Simulation summary

tetragonal CdGe<sub>2</sub>P<sub>4</sub>Zn in I-4 by r²SCAN+SOC → undoped carriers of each sign (900 K) 1.7e+16 per cm³
orthorhombic AlSiY in Cmcm by r²SCAN+SOC (remark: The undoped crystal's own electrons and holes change the coefficient by 10 μV/K or more up to 10²¹ per cm³ at 300 K, up to 10²¹ at 600 K and up to 10²¹ at 900 K, and the second set's often at heavier doping and lower temperature too. Those values hang on the overlap, and on giving electrons and holes the same relaxation time. r2SCAN can close a real gap) → undoped carriers of each sign (300 K) 3.3e+21 per cm³, undoped carriers of each sign (600 K) 3.3e+21 per cm³, undoped carriers of each sign (900 K) 3.3e+21 per cm³
alpha-TiNI in Pmmn by HSE06+SOC → undoped carriers of each sign (300 K) 1.4e+15 per cm³, undoped carriers of each sign (600 K) 3.5e+17 per cm³, undoped carriers of each sign (900 K) 3.1e+18 per cm³
γ-Cu<sub>3</sub>S<sub>3</sub>Sb by r²SCAN+SOC (remark: The undoped crystal's own electrons and holes change the coefficient by 10 μV/K or more up to 10¹⁸ per cm³ at 900 K, and the second set's often at heavier doping and lower temperature too. Those values hang on the gap, and on giving electrons and holes the same relaxation time. r2SCAN usually makes a gap too narrow. HSE06 gives these bands a gap of 1.93 eV) → undoped carriers of each sign (600 K) 3.1e+15 per cm³, undoped carriers of each sign (900 K) 3e+17 per cm³
monoclinic CdCu<sub>2</sub>Se<sub>3</sub>SiTe in Cm by HSE06+SOC → undoped carriers of each sign (900 K) 8.7e+15 per cm³
NaCl-type BiTm by r²SCAN+SOC (remark: The undoped crystal's own electrons and holes change the coefficient by 10 μV/K or more up to 10²¹ per cm³ at 300 K, up to 10²¹ at 600 K and up to 10²¹ at 900 K, and the second set's often at heavier doping and lower temperature too. Those values, of which some even have their sign reversed, hang on the overlap, and on giving electrons and holes the same relaxation time. r2SCAN can close a real gap. In the DFT code and without spin-orbit coupling, HSE06 gives these bands no gap) → undoped carriers of each sign (300 K) 6.4e+20 per cm³, undoped carriers of each sign (600 K) 6.6e+20 per cm³, undoped carriers of each sign (900 K) 6.9e+20 per cm³
Ba3Ir(CN)3 in P63/m by r²SCAN+SOC (remark: The undoped crystal's own electrons and holes change the coefficient by 10 μV/K or more up to 10¹⁸ per cm³ at 600 K and up to 10¹⁹ at 900 K, and the second set's often at heavier doping and lower temperature too. Those values, of which some even have their sign reversed, hang on the gap, and on giving electrons and holes the same relaxation time. r2SCAN usually makes a gap too narrow. HSE06 gives these bands a gap of 1.15 eV) → undoped carriers of each sign (600 K) 2e+17 per cm³, undoped carriers of each sign (900 K) 3.3e+18 per cm³
rhombohedral AsGaInP in R3m by r²SCAN+SOC (remark: The undoped crystal's own electrons and holes change the coefficient by 10 μV/K or more up to 10¹⁸ per cm³ at 600 K and up to 10¹⁹ at 900 K, and the second set's often at heavier doping and lower temperature too. Those values, of which some even have their sign reversed, hang on the gap, and on giving electrons and holes the same relaxation time. r2SCAN usually makes a gap too narrow. HSE06 gives these bands a gap of 0.61 eV) → undoped carriers of each sign (300 K) 8e+15 per cm³, undoped carriers of each sign (600 K) 4.3e+17 per cm³, undoped carriers of each sign (900 K) 2.4e+18 per cm³
tetragonal Ba<sub>5</sub>BiO<sub>2</sub>Sb in P4/mmm by r²SCAN+SOC (remark: The undoped crystal's own electrons and holes change the coefficient by 10 μV/K or more up to 10¹⁸ per cm³ at 600 K and up to 10¹⁹ at 900 K, and the second set's often at heavier doping and lower temperature too. Those values, of which some even have their sign reversed, hang on the gap, and on giving electrons and holes the same relaxation time. r2SCAN usually makes a gap too narrow. HSE06 gives these bands a gap of 0.52 eV) → undoped carriers of each sign (300 K) 6.1e+15 per cm³, undoped carriers of each sign (600 K) 5.2e+17 per cm³, undoped carriers of each sign (900 K) 3.7e+18 per cm³
LaAs2P in Pm by HSE06+SOC → undoped carriers of each sign (300 K) 2.8e+18 per cm³, undoped carriers of each sign (600 K) 1.3e+19 per cm³, undoped carriers of each sign (900 K) 3.6e+19 per cm³
Ba3AsN in P63/mmc by r²SCAN+SOC (remark: The undoped crystal's own electrons and holes change the coefficient by 10 μV/K or more up to 10¹⁸ per cm³ at 900 K, and the second set's often at heavier doping and lower temperature too. Those values hang on the gap, and on giving electrons and holes the same relaxation time. r2SCAN usually makes a gap too narrow. HSE06 gives these bands a gap of 1.40 eV) → undoped carriers of each sign (600 K) 1.2e+15 per cm³, undoped carriers of each sign (900 K) 9.2e+16 per cm³
monoclinic GeP<sub>7</sub> in P2<sub>1</sub>/c by HSE06+SOC → undoped carriers of each sign (600 K) 1.8e+15 per cm³, undoped carriers of each sign (900 K) 1.3e+17 per cm³
orthorhombic NiSiTe in Pca2<sub>1</sub> by HSE06+SOC → undoped carriers of each sign (300 K) 2.5e+20 per cm³, undoped carriers of each sign (600 K) 2.9e+20 per cm³, undoped carriers of each sign (900 K) 3.6e+20 per cm³
La2Pt2O7 in Fd-3m by r²SCAN+SOC (remark: The undoped crystal's own electrons and holes change the coefficient by 10 μV/K or more up to 10¹⁹ per cm³ at 900 K, and the second set's often at heavier doping and lower temperature too. Those values, of which some even have their sign reversed, hang on the gap, and on giving electrons and holes the same relaxation time. r2SCAN usually makes a gap too narrow. HSE06 gives these bands a gap of 2.43 eV; The holes are so heavy that they may hop rather than move in bands, which the calculation assumes) → undoped carriers of each sign (600 K) 9.1e+15 per cm³, undoped carriers of each sign (900 K) 6.4e+17 per cm³
CuSi2P3 in Imm2 by r²SCAN+SOC (remark: The undoped crystal's own electrons and holes change the coefficient by 10 μV/K or more up to 10²⁰ per cm³ at 300 K, up to 10²⁰ at 600 K and up to 10²⁰ at 900 K, and the second set's often at heavier doping and lower temperature too. Those values, of which some even have their sign reversed, hang on the overlap, and on giving electrons and holes the same relaxation time. r2SCAN can close a real gap. HSE06 gives these bands a gap of 0.27 eV) → undoped carriers of each sign (300 K) 4.9e+19 per cm³, undoped carriers of each sign (600 K) 1e+20 per cm³, undoped carriers of each sign (900 K) 1.6e+20 per cm³
Sn2P2Se6 in P21/c by HSE06+SOC → undoped carriers of each sign (900 K) 5.7e+15 per cm³
NbRhGe in F-43m by r²SCAN+SOC (remark: The undoped crystal's own electrons and holes change the coefficient by 10 μV/K or more up to 10¹⁹ per cm³ at 900 K, and the second set's often at heavier doping and lower temperature too. Those values hang on the gap, and on giving electrons and holes the same relaxation time. HSE06 gives these bands a gap of 1.33 eV) → undoped carriers of each sign (600 K) 1.7e+16 per cm³, undoped carriers of each sign (900 K) 7.2e+17 per cm³
cubic CrGa<sub>4</sub> in Im-3m by r²SCAN+SOC (remark: The undoped crystal's own electrons and holes change the coefficient by 10 μV/K or more up to 10²¹ per cm³ at 300 K, up to 10²¹ at 600 K and up to 10²¹ at 900 K, and the second set's often at heavier doping and lower temperature too. Those values hang on the overlap, and on giving electrons and holes the same relaxation time. HSE06 gives these bands no gap) → undoped carriers of each sign (300 K) 2.3e+20 per cm³, undoped carriers of each sign (600 K) 2.7e+20 per cm³, undoped carriers of each sign (900 K) 3.3e+20 per cm³
In2Te2S in I41md by HSE06+SOC → undoped carriers of each sign (900 K) 1.1e+15 per cm³
monoclinic Cu<sub>2</sub>HgIn<sub>2</sub>S<sub>5</sub> in Cm by HSE06+SOC → undoped carriers of each sign (600 K) 1.4e+16 per cm³, undoped carriers of each sign (900 K) 3.1e+17 per cm³
orthorhombic Ca<sub>3</sub>N<sub>3</sub>V in Cmcm by HSE06+SOC → undoped carriers of each sign (900 K) 7.2e+15 per cm³
cubic CaO<sub>4</sub>Pd<sub>3</sub> in Pm-3n by r²SCAN+SOC (remark: The undoped crystal's own electrons and holes change the coefficient by 10 μV/K or more up to 10²⁰ per cm³ at 300 K, up to 10²¹ at 600 K and up to 10²¹ at 900 K, and the second set's often at heavier doping and lower temperature too. Those values, of which some even have their sign reversed, hang on the overlap, and on giving electrons and holes the same relaxation time. r2SCAN can close a real gap) → undoped carriers of each sign (300 K) 1.9e+20 per cm³, undoped carriers of each sign (600 K) 3.8e+20 per cm³, undoped carriers of each sign (900 K) 6e+20 per cm³
monoclinic CaGaGeNSr in P2<sub>1</sub>/m by r²SCAN+SOC (remark: The undoped crystal's own electrons and holes change the coefficient by 10 μV/K or more up to 10¹⁸ per cm³ at 300 K, up to 10¹⁹ at 600 K and up to 10²⁰ at 900 K, and the second set's often at heavier doping and lower temperature too. Those values hang on the gap, and on giving electrons and holes the same relaxation time. r2SCAN usually makes a gap too narrow. HSE06 gives these bands a gap of 0.49 eV) → undoped carriers of each sign (300 K) 5.3e+17 per cm³, undoped carriers of each sign (600 K) 9.7e+18 per cm³, undoped carriers of each sign (900 K) 3.4e+19 per cm³
monoclinic AlBaBiS<sub>4</sub> in P2<sub>1</sub>/m by r²SCAN+SOC → undoped carriers of each sign (900 K) 5.8e+15 per cm³